Simulation summary

Task: estimate the BLYP result for a neutral hafnium-on-vanadium antisite defect (4-fold site) in hexagonal HfP4V6 (P-6m2) (supercell of 33 atoms).
Answer: near-Fermi-level density of states (DOS, window half-width ≈ 0.4 eV) 0.841 states/eV per atom

Task: estimate the SG4 result for Nb3TiC2Ge2 (P3m1).
Answer: near-Fermi-level density of states (DOS, window half-width ≈ 0.4 eV) 0.469 states/eV per atom

Q: What does r2SCAN give for orthorhombic La4Te7 (Cmm2)?
A: The near-Fermi-level density of states (DOS, window half-width ≈ 0.4 eV) is 0.148 states/eV per atom.

Q: What does r2SCAN+SOC give for rhombohedral HfN4Ti2Zr (R-3m)?
A: The near-Fermi-level density of states (DOS, window half-width ≈ 0.4 eV) is 0.380 states/eV per atom.

Task: estimate the r2SCAN+SOC result for a neutral niobium-on-titanium antisite defect (site 2 of 2) in rhombohedral C4Mo3NbTi4 (R3m) (supercell of 24 atoms).
Answer: near-Fermi-level density of states (DOS, window half-width ≈ 0.4 eV) 0.708 states/eV per atom

Q: What does HISS give for tetragonal Pd2Pt5Sc (I4/mmm)?
A: The near-Fermi-level density of states (DOS, window half-width ≈ 0.4 eV) is 0.615 states/eV per atom.

Q: What does SCAN give for trigonal Pt3S2Se2Te2 (P3m1) (remark: doubtful)?
A: The near-Fermi-level density of states (DOS, window half-width ≈ 0.4 eV) is 0.240 states/eV per atom.

Task: estimate the PBEsol result for triclinic Ba9In4N (P-1).
Answer: near-Fermi-level density of states (DOS, window half-width ≈ 0.4 eV) 0.986 states/eV per atom

Q: What does r2SCAN give for orthorhombic Al4RhRu (Cmmm)?
A: The near-Fermi-level density of states (DOS, window half-width ≈ 0.4 eV) is 0.412 states/eV per atom and the mixing enthalpy with respect to I4/mmm RuAl2 and I4/mmm RhAl2 is 35.53 meV/atom.

Q: What does HISS give for antimony substituting for phosphorus (next to 3 Mo and 3 W) in trigonal MoP4TaW2 (P3m1) (1 of 16 replaced)?
A: The near-Fermi-level density of states (DOS, window half-width ≈ 0.4 eV) is 0.313 states/eV per atom.

Q: What does PBEsol give for monoclinic CuF5Hg (C2/m)?
A: The near-Fermi-level density of states (DOS, window half-width ≈ 0.4 eV) is 0.223 states/eV per atom and the maximum atom-resolved spin moment is 0.807 Bohr magnetons.

Task: estimate the LDA result for MnSnSb2O8 (Cmmm) (remark: not the ground state).
Answer: near-Fermi-level density of states (DOS, window half-width ≈ 0.4 eV) 0.171 states/eV per atom, spin polarization near E_F 78.03 % and maximum atom-resolved spin moment 4.492 Bohr magnetons

Q: What does PBEsol give for arsenic substituting for germanium (site 5 of 8) in rhombohedral ordered Sn0.1875Si0.3125Ge0.5 (R3m) (1 of 24 replaced) (remark: doubtful: it relaxed to a cell whose proportions differ from the given one's by over 8%)?
A: The near-Fermi-level density of states (DOS, window half-width ≈ 0.4 eV) is 0.154 states/eV per atom.

Task: estimate the PBEsol result for a neutral La vacancy in La2Zn7Ga (P-4m2) (30-atom cell).
Answer: near-Fermi-level density of states (DOS, window half-width ≈ 0.4 eV) 0.537 states/eV per atom

Task: estimate the r2SCAN+SOC result for lithium substituting for zinc in orthorhombic MgSnZn (Cmc21) (1 of 8 replaced).
Answer: near-Fermi-level density of states (DOS, window half-width ≈ 0.4 eV) 0.205 states/eV per atom

Q: What does PBEsol give for a neutral Cd vacancy in Pb2CdSnTe4 (P4mm) (32-atom cell)?
A: The near-Fermi-level density of states (DOS, window half-width ≈ 0.4 eV) is 0.399 states/eV per atom.

Q: What does PBEsol give for Mg7InCu2Ga2 (P1) (middle pair)?
A: The near-Fermi-level density of states (DOS, window half-width ≈ 0.4 eV) is 0.351 states/eV per atom.

Task: estimate the rev-vdW-DF2 result for tetragonal CuO (P42/mmc).
Answer: near-Fermi-level density of states (DOS, window half-width ≈ 0.4 eV) 0.577 states/eV per atom

Q: What does PBEsol give for Fe2RuB3 (R32)?
A: The near-Fermi-level density of states (DOS, window half-width ≈ 0.4 eV) is 0.456 states/eV per atom and the mixing enthalpy with respect to P-6m2 RuB and P-6m2 FeB is 36.55 meV/atom.

Q: What does r2SCAN give for a neutral nitrogen interstitial defect in tetragonal CuIn4Pd (I422) (supercell of 24 atoms) (remark: doubtful)?
A: The near-Fermi-level density of states (DOS, window half-width ≈ 0.4 eV) is 0.322 states/eV per atom.

Q: What does PBEsol give for monoclinic B4Cr2NbTa (Cm)?
A: The near-Fermi-level density of states (DOS, window half-width ≈ 0.4 eV) is 0.538 states/eV per atom and the mixing enthalpy with respect to Amm2 NbCrB2 and Amm2 TaCrB2 is -0.561 meV/atom.

Q: What does HSE06 give for the neutral gold vacancy in trigonal Au2CuSc3Zn3 (P31m) (supercell of 27 atoms)?
A: The near-Fermi-level density of states (DOS, window half-width ≈ 0.4 eV) is 0.494 states/eV per atom.

Task: estimate the r2SCAN-L result for tetragonal CrMoPt14 (P4/mmm).
Answer: near-Fermi-level density of states (DOS, window half-width ≈ 0.4 eV) 1.112 states/eV per atom, spin polarization near E_F 14.05 % and maximum atom-resolved spin moment 2.890 Bohr magnetons

Q: What does r2SCAN give for fluorine substituting for oxygen (site 1 of 8) in monoclinic HfNb2O8Ti (Pm) (1 of 16 replaced)?
A: The near-Fermi-level density of states (DOS, window half-width ≈ 0.4 eV) is 0.298 states/eV per atom.

Task: estimate the HSE06 result for a neutral Co vacancy in Co2PdAl3 (P4/mmm) (24-atom cell).
Answer: near-Fermi-level density of states (DOS, window half-width ≈ 0.4 eV) 0.252 states/eV per atom

Task: estimate the PBEsol result for tin substituting for antimony in tetragonal P3Pd4SbSr2 (P-4m2) (1 of 4 replaced).
Answer: near-Fermi-level density of states (DOS, window half-width ≈ 0.4 eV) 0.495 states/eV per atom

Q: What does HSE03 give for tetragonal CoSb2Y (P4/nmm)?
A: The near-Fermi-level density of states (DOS, window half-width ≈ 0.4 eV) is 0.412 states/eV per atom, the spin polarization near E_F is -39.78 % and the maximum atom-resolved spin moment is 1.743 Bohr magnetons.

Task: estimate the HSE06 result for a neutral Ga vacancy in MnRh3Ga2 (P-3m1) (36-atom cell).
Answer: near-Fermi-level density of states (DOS, window half-width ≈ 0.4 eV) 0.270 states/eV per atom, spin polarization near E_F 6.86 %, M_tot per cell 29.29 Bohr magnetons and maximum atom-resolved spin moment 4.217 Bohr magnetons

Q: What does PBEsol give for a neutral boron interstitial defect in tetragonal Al3Rh2Ru (P4/mmm) (supercell of 24 atoms)?
A: The near-Fermi-level density of states (DOS, window half-width ≈ 0.4 eV) is 0.253 states/eV per atom.

Q: What does r2SCAN give for germanium substituting for silicon in hexagonal CuSiY (P63/mmc) (1 of 8 replaced)?
A: The near-Fermi-level density of states (DOS, window half-width ≈ 0.4 eV) is 0.408 states/eV per atom.

Q: What does TM give for cubic Ni4PtZr (F-43m)?
A: The near-Fermi-level density of states (DOS, window half-width ≈ 0.4 eV) is 1.067 states/eV per atom.

Q: What does r2SCAN give for Cu substituting for Ni in RhNiSi2 (P4mm) (1 in 8)?
A: The near-Fermi-level density of states (DOS, window half-width ≈ 0.4 eV) is 0.316 states/eV per atom.